Computed values

Q: What does DFT-r2SCAN give for Na2SnTeO6 [P-31c]?
A: The electric field gradient (EFG) Vzz at sodium nuclei is 0.50 ×10²¹ V/m², the EFG asymmetry (Na) is 0.00, the magnitude of CQ(Na) is 1.26 MHz, the Na NQR frequency ν_NQR (highest line) is 0.629 MHz, the electric field gradient (EFG) Vzz at tin nuclei is 4.85 ×10²¹ V/m² and the EFG asymmetry (Sn) is 0.00.